When Al5Pb2Te2 (space group P4/m) is calculated with r2SCAN, for the best-conducting or the mean polarisation (remark: above a zero of ε1 at 1.33 eV that is too damped to count), the E<sub>pl</sub> of the lowest plasmon mode (best-conducting or average polarization) is 14.81 eV.
When Hf5 Mg3 N8 (space group R-3m) is calculated with r2SCAN, for the best-conducting or the mean polarisation, the E<sub>pl</sub> of the lowest plasmon mode (best-conducting or average polarization) is 1.94 eV.
When O8 Sr1 Ta3 (space group Cmmm) is calculated with r2SCAN, for the best-conducting or the mean polarisation, the E<sub>pl</sub> of the lowest plasmon mode (best-conducting or average polarization) is 2.04 eV.
We ran r2SCAN+rVV10, for the best-conducting or the mean polarisation on Cl2 S1 Sc2 (space group P-3m1) and found that its E<sub>pl</sub> of the lowest plasmon mode (best-conducting or average polarization) is 2.88 eV.
We ran r2SCAN, for the best-conducting or the mean polarisation on F1 N4 Sc5 (space group I4/m) and found that its E<sub>pl</sub> of the lowest plasmon mode (best-conducting or average polarization) is 2.17 eV.
We ran r2SCAN, for the best-conducting or the mean polarisation on C14 La4 Sr3 (space group Immm) and found that its E<sub>pl</sub> of the lowest plasmon mode (best-conducting or average polarization) is 2.21 eV.
We ran r2SCAN, for the best-conducting or the mean polarisation on Hf2CN (space group R-3m) (remark: above a zero of ε1 at 2.31 eV that is too damped to count) and found that its E<sub>pl</sub> of the lowest plasmon mode (best-conducting or average polarization) is 22.18 eV.
When La1 O4 Sr3 (space group Pm-3m) (wavelength: 555, thickness: 200) is calculated with PBEsol, for the best-conducting or the mean polarisation, the E<sub>pl</sub> of the lowest plasmon mode (best-conducting or average polarization) is 1.74 eV and the ħω at interband Im ε = 1 (best-conducting or mean polarization) is 0.73 eV.